DFT results

crystal & symmetry & system & method & remark & volume per atom [Å3/atom] \\
\hline
TiCo₂Pt & P4/mmm, no. 123 & (001) in-plane biaxial strain of -0.75% & GGA-PBEsol & doubtful: the cells may be in different spin or electronic states, so their differences needn't come from the stated change & 12.2 \\